First-principles data

| Compound | Symmetry | System | experiment | Theory | Remark | Result |
|---|---|---|---|---|---|---|
| Al2HgPo4 | I-4 | biaxial ε∥ = +2%, (001) plane | - | PBEsol | - | strain energy 2.392 meV atom⁻¹; average in-plane normal stress (+ tensile, − compressive) 0.556 GPa |
| lanthanum lead iodide La2PbI2 | R-3m | - | - | r²SCAN+rVV10 | - | electron effective mass 0.37 m_0 |
| intermetallic Rh7Sn3 | C2/m | - | - | WC | doubtful: it includes the strain energy of another functional's geometry | formation enthalpy -0.27 eV atom⁻¹ |
| intermetallic AuAl | P21/m | +0.5% axial strain in the [001] direction | - | PET-OMAD-S (machine-learned potential) | doubtful: it relaxed to a cell whose proportions differ from the given one's by over 8% | cell volume per atom 17.0 Å3/atom |
| Hf3Zr3PtCu | R3 | - | - | r2SCAN | - | density of states within about 0.2 eV of the Fermi energy 1.073 states/eV per atom |
| Fe4Rh | I4/m | - | - | PET-OMat-S (machine-learned potential) | - | elastic stiffness constant C44 106.1 GPa; ν_VRH 0.280; longitudinal sound speed in the polycrystalline material 5.452 km/s; speed of sound (shear waves, polycrystal) 3.013 km/s; Debye temperature derived from elastic moduli 431.8 K |
| lead hafnium niobium oxide Pb2HfNbO6 | P4/mmm | ordered P4/mmm structure with 67% unlike-atom pairs | - | r²SCAN+SOC | doubtful: it includes the strain energy of another functional's geometry | energy relative to the Fm-3m ordering 3.236 meV atom⁻¹ |
| LuIrAl | P-62m | -2.4% biaxial strain in the (0001) plane | - | PET-OMAD-S (machine-learned potential) | without LO-TO splitting | highest-frequency Γ mode without LO–TO splitting 381 1/cm |
| vanadium selenide V5Se4 | I4/m | - | - | PBEsol | - | bulk modulus 127 GPa |
| lead scandium bismuth oxide Pb2ScBiO6 | Fm-3m | - | - | LDA | - | formation enthalpy -1.84 eV atom⁻¹ |
| Se2Te4W3 | P-6m2 | - | - | HISS | - | computed band gap 0.69 eV |
| SSb2Te2 | Cm | - | - | LDA | - | electron effective mass 0.15 m_0 |
| copper germanium sulfide | Imm2 | biaxial ε∥ = +3%, (100) plane | - | PBEsol | - | cell volume per atom 18.7 Å3/atom |
| intermetallic Hf4Co2Cu | R-3m | under uniaxial strain of +2.4% in the [0001] direction, other dimensions fixed | - | r2SCAN | - | density of states within about 0.2 eV of the Fermi energy 0.880 states/eV per atom; strain energy 5.258 meV atom⁻¹; stress along the uniaxial loading direction (positive for tension) 4.039 GPa |
| tin iridium oxide SnIr3O8 | Immm | - | - | HSE06 | - | density of states within about 0.4 eV of the Fermi energy 0.328 states/eV per atom |
| arsenic monosulfide | P63/mmc | - | AsS (α, monoclinic, P21/c): formation enthalpy = -0.189 eV/atom (298.15 K) | r2SCAN | doubtful: it includes the strain energy of another functional's geometry | formation enthalpy 0.37 eV atom⁻¹ |